Simulation summary

crystal	case	method	remark	log10 k_HPL at 100 °C (k in cm³/molecule/s)	log10 k_HPL at 200 °C (k in cm³/molecule/s)	log10 k_HPL at 300 °C (k in cm³/molecule/s)	log10 k_HPL at 400 °C (k in cm³/molecule/s)
gas-phase ligand exchange InCl3 + Si(CH3)3(N(CH3)2) → In(N(CH3)2)Cl2 + SiCl(CH3)3	-	transition-state theory with Eckart tunneling on PBE0-D3(BJ)//ωB97X-D3(BJ)	not checked against measurements; the pair may be trapped as a complex	-20.8	-19.9	-19.3	-18.8
vapor-phase conversion of In(CH3)3 and NH2 into In(CH2)(CH3)2 and NH3 by an abstraction mechanism	-	transition-state theory with Eckart tunneling on r2SCAN-D4//ωB97X-D3(BJ)	-	-14.1	-14.0	-13.9	-13.8
protolytic elimination of H2 from SiH2I2 + (CH3)2NNH2 to form SiHI2NHN(CH3)2 in the gas phase	-	transition-state theory with Eckart tunneling on PW6B95-D3(BJ)//ωB97X-D3(BJ)	the same calculation in ωB97M-V missed its lab check on rates	-33.8	-30.2	-27.7	-25.9
protolytic elimination of HCl from SnCl3I + HI to form SnCl2I2 in the gas phase	-	transition-state theory with Eckart tunneling on r2SCAN-D4//ωB97X-D3(BJ)	the same calculation in ωB97M-V missed its lab check on rates	-20.9	-19.3	-18.2	-17.4
the gas-phase protolysis Ir(EtCp)(CO)2 + CH3OH → Ir(CH3O)(CO)2 + EtCpH	EtCpH: 1-ethylcyclopentadiene	transition-state theory with Eckart tunneling on r2SCAN-D4//ωB97X-D3(BJ)	the same calculation in ωB97M-V missed its lab check on rates; part of the path wasn't followed, so the barrier may be higher	-27.1	-23.1	-20.9	-19.8
gas-phase ligand-exchange reaction VOCl3 + SiH(CH3)3 → VH(O)Cl2 + SiCl(CH3)3	-	transition-state theory with Eckart tunneling on PBE0-D3(BJ)//ωB97X-D3(BJ)	not checked against measurements	-24.2	-22.2	-20.9	-20.0
the gas-phase ligand exchange ScBr3 + SiH2Cl2 → ScHBr2 + SiHBrCl2	-	transition-state theory with Eckart tunneling on PBE0-D3(BJ)//ωB97X-D3(BJ)	not checked against measurements; in ωB97M-V at 300 °C it's limited by the products' separation, so only an upper bound	-27.4	-23.3	-20.6	-18.7
gas-phase protolysis Ru(acac)3 + HI → Ru(acac)2I + Hacac	Hacac: acetylacetone (enol), acac: acetylacetonate	transition-state theory with Eckart tunneling on ωB97M-V//ωB97X-D3(BJ)	this method missed its lab check on rates	-22.8	-21.0	-19.8	-19.0
gas-phase protolysis TaH3Cp2 + HCOOH → TaH2(HCOO)Cp2 + H2	-	transition-state theory with Eckart tunneling on ωB97M-V//ωB97X-D3(BJ)	this method missed its lab check on rates	-27.9	-25.1	-23.2	-21.8
gas-phase protolysis Rh(EtCp)(chd) + HCl → Rh(chd)Cl + EtCpH	EtCpH: 1-ethylcyclopentadiene, chd: 1,3-cyclohexadiene	transition-state theory with Eckart tunneling on r2SCAN-D4//ωB97X-D3(BJ)	the same calculation in ωB97M-V missed its lab check on rates	-23.0	-21.0	-19.7	-18.7
formation of Mo(BCl2O)Cl4 from MoOCl3 and BCl3 via gas-phase addition	-	transition-state theory with Eckart tunneling on r2SCAN-D4//ωB97X-D3(BJ)	not checked against measurements; may be far slower at low pressure	-15.8	-15.7	-15.6	-15.5